Crystal & Space group & Case & Functional & Remark & Result \\
\hline
B1 MgO & - & boron-for-magnesium substitution complexed with a magnesium-site vacancy, lowest-energy structure taken separately for each charge & DD-r²SCAN & not checked against measurements & relaxation volume for q = -1, EF at the VBM 1.5 Å3; relaxation volume in charge state -1 with the Fermi level at the conduction band minimum -8.8 Å3; biaxial strain coefficient of the defect formation energy ((001) plane, tensile positive), lowest value over all orientations, charge state -1, Fermi energy at the valence-band edge -48 meV/%; maximum dE_f/dε over defect orientations for biaxial tensile strain in the (001) plane, q = -1, EF at the VBM 23 meV/%; strain derivative of the defect formation energy for uniaxial stress along [110] (tensile strain positive), charge state -1, EF at the VBM, minimum over defect orientations -51 meV/%; max. dE_f/dε over orientations (uniaxial stress ∥ [110], tensile ε > 0, q = -1, EF = E_VBM) 48 meV/% \\
ZB GaAs & - & antisite arsenic on the gallium sublattice complexed with an interstitial hydrogen atom, lowest-energy structure taken separately for each charge & DFT (r2SCAN) & - & relaxation volume for q = -1, EF at the VBM 14.6 Å3; relaxation volume in charge state -1 with the Fermi level at the conduction band minimum -3.2 Å3; strain derivative of the defect formation energy, dE_f/dε, for biaxial tension in the (001) plane, q = -1, EF at the VBM -75 meV/%; strain derivative of the defect formation energy for uniaxial stress along [110] (tensile strain positive), charge state -1, EF at the VBM, minimum over defect orientations -41 meV/%; max. dE_f/dε over orientations (uniaxial stress ∥ [110], tensile ε > 0, q = -1, EF = E_VBM) -33 meV/% \\
diamond cubic Si & - & interstitial carbon atom, lowest-energy structure taken separately for each charge & hybrid DFT (HSE06) & - & relaxation volume for q = -1, EF at the VBM 6.0 Å3; relaxation volume in charge state -1 with the Fermi level at the conduction band minimum 8.8 Å3; biaxial strain coefficient of the defect formation energy ((001) plane, tensile positive), lowest value over all orientations, charge state -1, Fermi energy at the valence-band edge -144 meV/%; maximum dE_f/dε over defect orientations for biaxial tensile strain in the (001) plane, q = -1, EF at the VBM 151 meV/%; strain derivative of the defect formation energy for uniaxial stress along [110] (tensile strain positive), charge state -1, EF at the VBM, minimum over defect orientations -70 meV/%; max. dE_f/dε over orientations (uniaxial stress ∥ [110], tensile ε > 0, q = -1, EF = E_VBM) 119 meV/% \\
monoclinic HfO2 & P2_1/c, monoclinic & interstitial fluorine atom complexed with an interstitial hydrogen atom, lowest-energy structure taken separately for each charge & DFT (r2SCAN) & not checked against measurements & relaxation volume for q = +1, EF at the VBM 1.4 Å3; relaxation volume in charge state +1 with the Fermi level at the conduction band minimum 2.3 Å3 \\